crystal; symmetry; system; method; remark; result
TaNb4TiC6; #1; neutral Nb vacancy (V(Nb)) (site 4 of 4), pure-element reservoirs, 36-atom supercell; BEEF-vdW; doubtful: it includes the strain energy of another functional's geometry; formation energy 4.76 eV
SnGeBi4Te8; #10; 2D sheet, 2 monolayers; HSE06; -; "theoretical direct gap Eg,dir 1.056 eV; hole effective mass (harmonic mean over directions) 0.991 m₀"
Cd4SSe2Te; #28; -; r2SCAN; -; "a 8.742 Å; length of lattice vector b 8.742 Å; lattice parameter c 6.155 Å"
Cu3Ag4; #107; (100) facet, film thickness 7.1 Å; HSE06; -; theoretical energy band gap 0.00 eV
D024 Pt3Zr; -; (0001) facet, film thickness 6.9 Å; r2SCAN+D3(BJ)+SOC; doubtful: it includes the strain energy of another functional's geometry; surface energy σ 2.48 J/m^2
orthorhombic CoLa2O4; -; -; PBEsol+DMFT; -; theoretical energy band gap 1.35 eV
InAlMg6Sr; #99; -; optB88-vdW; -; formation energy -0.16 eV per atom
Bi4Sb2Se3Te6; P3m1; neutral Bi vacancy (site 2 of 4), 45-atom cell; DD-RSH-CAM; doubtful; "net spin magnetisation per cell 0.500 Bohr magnetons; max. atomic spin moment ms 0.067 Bohr magnetons"